Computed values

HISS run on F on O's site in amorphous InGaZnO4 of low density (5.24 g/cm³), at an O site originally bonded to Zn at 2.00 Å, In at 2.04 Å, In at 2.05 Å (remark: a learned potential made the glass; not checked against measurements; one site in one model) finished: (1+/1-) level's depth below the conduction band minimum = -0.30 eV